crystal  symmetry  case  method  remark  result  experimental value
Zr3GeO8  Cmmm  -  LDA (VWN)  -  calculated band gap 2.09 eV  -
Zr$_{2}$TiN$_{3}$  P$\bar{3}$m1  -  LDA (VWN)  -  density of states within about 0.2 eV of the Fermi level 0.331 states/eV per atom  -
ordered Ge$_{0.75}$Sn$_{0.25}$  R3m  -  DFT-LDA  -  density of states within about 0.2 eV of the Fermi level 0.063 states/eV per atom  -
HfSiO4  I41md  -  r2SCAN meta-GGA  -  density 7.402 g/cm³; mean distance to the nearest neighbour 1.804 Å; lattice constant a 6.382 Å; lattice constant c 5.961 Å; mean distance from the Hf site to its 6 nearest neighbours 2.051 Å  HfSiO4 (hafnon, zircon type, I41/amd): density = 7 g/cm³
matlockite-type SrFBr  P4/nmm  -3% uniaxial strain along [110], other dimensions held  DFT (PBE)  -  mean distance to the nearest neighbour 2.738 Å; shortest distance from F to its first shell of neighbours 2.518 Å; longest distance from F to its first shell of neighbours 2.518 Å  -
YScGaN3  P3m1  -2.4% biaxial strain in the (0001) plane  SevenNet-l3i5 (machine-learned potential)  -  energy relative to the unstrained cell 16.92 meV/atom; mean in-plane stress, positive in tension -9.572 GPa  -
ordered GaSb$_{0.25}$As$_{0.75}$  P$\bar{4}$3m  -  PET-OMat-S (machine-learned potential)  -  volume 25.4 Å³ per atom  -
ZrHf$_{2}$Se$_{3}$Te$_{3}$  Cm  under uniaxial strain of +2% in the [010] direction  r2SCAN+rVV10  -  density of states within about 0.2 eV of the Fermi level 0.100 states/eV per atom  -
BaHfSi3O9  P-6c2  +1.6% biaxial strain in the (0001) plane  DFT (PBEsol)  -  energy relative to the unstrained cell 3.437 meV/atom; mean in-plane stress, positive in tension 2.642 GPa  -
NbKO$_{3}$  Amm2  sheared by +0.75% between the [100] and [010] axes  PBE0  -  calculated smallest direct gap 4.972 eV  -
SnSe$_{2}$  -  2D sheet, +0.5% in-plane biaxial strain  PBEsol+D3(BJ)  -  ionization potential 6.14 eV  -
AuH  P63mc  -  vdW-DF  doubtful  lowest optical phonon at the zone centre (negative if imaginary) -29.32 cm⁻¹  -
ordered Sn$_{0.375}$Ge$_{0.375}$Si$_{0.25}$  P3m1  -  DFT-LDA  doubtful  shear modulus (Hill average) 36.22 GPa; Young's modulus (Hill average) 90.33 GPa; elastic constant C11 103.6 GPa; elastic constant C12 39.63 GPa; elastic constant C13 26.48 GPa; elastic constant C33 145.2 GPa  -
Co$_{3}$NaGe$_{2}$  P6/mmm  -  DFT (PBE)  -  lattice constant a 5.190 Å; lattice constant c 3.749 Å  -
AlBN$_{2}$  P3m1  -  DFT-LDA  -  hole mass (harmonic mean over directions) 0.885 m_e  -
ordered Ga$_{0.625}$Al$_{0.375}$N  Cm  ordered Cm structure with 58% unlike-atom pairs  DFT (PBE)  -  volume 11.3 Å³ per atom  -